Calculated properties

Q: What does r2SCAN+rVV10 give for a free-standing (110) film of 8 cation layers cut from polar orthorhombic (Pca21) Hf0.5Zr0.5O2 (polar axis c, Hf and Zr in alternate planes, with 5 H2O taken up on each face per 37 Å² cell) (remark: not checked against measurements; rough)?
A: The energy of an S = 1 state with respect to the S = 0 state is 4.9 eV.